Simulation summary

tetragonal Ge2Pd2Y(1 0 0) surface in I4/mmm, 8.4 Å film
functional: r2SCAN
density of states within about 0.2 eV of the Fermi level: 0.550 states/eV per atom

tetragonal AlTi5Zn2(1 0 0) surface in I4/mmm, 4.0 Å film
functional: PBEsol
density of states within about 0.2 eV of the Fermi level: 1.278 states/eV per atom

CoNi4 in C2/m
functional: PBEsol
density of states within about 0.2 eV of the Fermi level: 1.298 states/eV per atom
spin polarisation near the Fermi level: -75.54 %
largest spin moment on one atom: 1.693 μB

RuFeSi in Cmcm, (100) surface, 5.7 Å film
functional: r2SCAN
density of states within about 0.2 eV of the Fermi level: 0.707 states/eV per atom
spin polarisation near the Fermi level: -9.44 %
largest spin moment on one atom: 2.923 μB

PdAuIn2, (110) film, about 12 Å thick, with Sb for the outermost In
functional: mBEEF
remark: doubtful
density of states within about 0.2 eV of the Fermi level: 0.288 states/eV per atom

CuNiY, thin film exposing the (110) face, about 9 Å thick (on the ordered crystal's own axes)
functional: PBEsol
density of states within about 0.2 eV of the Fermi level: 0.618 states/eV per atom

tetragonal Ir5V4W(1 1 0) surface in P4/mmm, 5.8 Å film
functional: HSE06
density of states within about 0.2 eV of the Fermi level: 0.802 states/eV per atom

tetragonal MoPt8 in I4/mmm
functional: PBEsol
density of states within about 0.2 eV of the Fermi level: 0.984 states/eV per atom

Ti4In in Immm
functional: r2SCAN
density of states within about 0.2 eV of the Fermi level: 1.023 states/eV per atom

monoclinic Mo6TaTi2 in C2/m
functional: rMS-RPBEl
density of states within about 0.2 eV of the Fermi level: 0.854 states/eV per atom

orthorhombic BFe3(0 1 0) surface in Pnma, 9.8 Å film
functional: PBEsol
density of states within about 0.2 eV of the Fermi level: 0.869 states/eV per atom
spin polarisation near the Fermi level: -14.53 %
largest spin moment on one atom: 2.476 μB

rhombohedral Co3Ni in R-3m
functional: HSE03
density of states within about 0.2 eV of the Fermi level: 0.478 states/eV per atom
spin polarisation near the Fermi level: -56.22 %
largest spin moment on one atom: 2.092 μB

cubic HfMgNiZn(1 1 0) surface in F-43m, 4.4 Å film
functional: PBEsol
remark: doubtful
density of states within about 0.2 eV of the Fermi level: 0.783 states/eV per atom

hexagonal AgSc6Zr2 in P-62m
functional: HSE06
density of states within about 0.2 eV of the Fermi level: 0.944 states/eV per atom

Ta4W5 in P-3m1, (10-10) surface, 11.7 Å film
functional: PBEsol
density of states within about 0.2 eV of the Fermi level: 0.817 states/eV per atom

hexagonal AlMg2Pd(11-20) surface in P63/mmc, 10.9 Å film
functional: r2SCAN
density of states within about 0.2 eV of the Fermi level: 0.482 states/eV per atom

Ni2AgAl3 in P3m1, (11-20) surface, 5.6 Å film
functional: HSE06
remark: doubtful
density of states within about 0.2 eV of the Fermi level: 0.417 states/eV per atom

Nb5Sn in Cmmm, (100) surface, 6.9 Å film
functional: HSE03
density of states within about 0.2 eV of the Fermi level: 0.886 states/eV per atom

hexagonal TiZn3(0001) surface in P63/mmc, 8.5 Å film
functional: r2SCAN
density of states within about 0.2 eV of the Fermi level: 0.790 states/eV per atom

triclinic Cu2LaNi(1 1 0) surface in P-1, 12.1 Å film
functional: r2SCAN
density of states within about 0.2 eV of the Fermi level: 0.473 states/eV per atom

cubic Te in Pm-3m
functional: LDA
density of states within about 0.2 eV of the Fermi level: 0.561 states/eV per atom
mean Fermi velocity: 15.68 10⁵ m/s

monoclinic Ag2Ga2Zn3(0 0 1) surface in C2/m, 19.6 Å film
functional: GAM
density of states within about 0.2 eV of the Fermi level: 0.331 states/eV per atom

Y2Rh2Zn in C2/c, (100) surface, 9.5 Å film
functional: PBEsol
density of states within about 0.2 eV of the Fermi level: 0.644 states/eV per atom

hexagonal Al3Sc2Zn(10-10) surface in P63/mmc, 4.6 Å film
functional: r2SCAN
remark: doubtful
density of states within about 0.2 eV of the Fermi level: 0.897 states/eV per atom